{"compound": "PdRuF₆", "space_group": "R3̄", "system": "+1% biaxial strain in the (0001) plane, other dimensions held", "method": "GGA-PBEsol", "remark": "doubtful: two programs disagree under PBEsol", "magnetic moment [μB/atom]": 0.00}
{"compound": "LaRuZn", "space_group": "P6̄m2", "method": "HSE", "density of states within about 0.2 eV of the Fermi level [states/eV per atom]": 0.377}